Computed values

formula, symmetry, case, method, calculated widest gap near the Fermi level [eV], calculated gap between filled and empty levels [eV]
Ga5BP6, "P3m1, #156", "B_Ga^× defect (site 2 of 5), 36-atom cell", GLLB-SC, 1.076, 1.076
Ga3Nb3N8, "Pm, #6", "Sn_Ga defect (site 2 of 3), 1 in 6", r²SCAN, 1.759, 0.000